the reactant complex of the gas-phase ligand exchange SnCl4 + SiH3N(CH3)2 → Sn(N(CH3)2)Cl3 + SiH3Cl, singlet | PW6B95-D3(BJ)//ωB97X-D3(BJ) (remark: not checked against measurements) | enthalpy relative to the separated reactants at 298 K: -45.2 kJ mol⁻¹
entrance-channel complex of the gas-phase WOCl₄ + CH₃OH → W(CH₃O)(OH)Cl₄ addition, total electron spin 0 | PW6B95-D3(BJ)//ωB97X-D3(BJ) (remark: not checked against measurements) | enthalpy relative to the separated reactants at 298 K: -69.3 kJ mol⁻¹
product complex of the gas-phase ligand exchange Cu(acac)2 + AlH3 → CuH(acac) + AlH2(acac), doublet; acac: acetylacetonate | ωB97M-V//ωB97X-D3(BJ) (remark: not checked against measurements) | enthalpy relative to the separated reactants at 298 K: -210.6 kJ mol⁻¹
product complex of the gas-phase ligand exchange Ir(MeCp)(cod) + Al(CH3)3 → Ir(CH3)(cod) + Al(MeCp)(CH3)2, singlet; cod: 1,5-cyclooctadiene | PW6B95-D3(BJ)//ωB97X-D3(BJ) (remark: not checked against measurements) | enthalpy relative to the separated reactants at 298 K: 4.5 kJ mol⁻¹
the product complex of the gas-phase ligand exchange MoO2I2 + AlH(CH3)2 → MoH(O)2I + Al(CH3)2I, singlet | PW6B95-D3(BJ)//ωB97X-D3(BJ) (remark: not checked against measurements) | enthalpy relative to the separated reactants at 298 K: -166.4 kJ mol⁻¹
protonolysis intermediate (TaCl₅ + N₂H₄ → Ta(NH₂NH)Cl₄ + HCl, gas phase), singlet, of the bonds that change in the reaction only the original H-N and the new Ta-N are present | ωB97M-V//ωB97X-D3(BJ) (remark: not checked against measurements) | enthalpy relative to the separated reactants at 298 K: -23.1 kJ mol⁻¹
intermediate of the gas-phase reaction RuO4 + Si(NH2)3 → RuO3 + Si(O)(NH2)3, doublet, with both the old and the new bonds; second reactant: a molecular model of a K centre, which is a threefold Si with an unpaired electron; surface modeled: silicon nitride | PW6B95-D3(BJ)//ωB97X-D3(BJ) (remark: not checked against measurements) | enthalpy relative to the separated reactants at 298 K: -393.3 kJ mol⁻¹
entrance-channel complex of the gas-phase MoO₂Cl₂ + HCHO → Mo(HCOO)(OH)Cl₂ addition, total electron spin 0 | ωB97M-V//ωB97X-D3(BJ) (remark: not checked against measurements) | enthalpy relative to the separated reactants at 298 K: -33.3 kJ mol⁻¹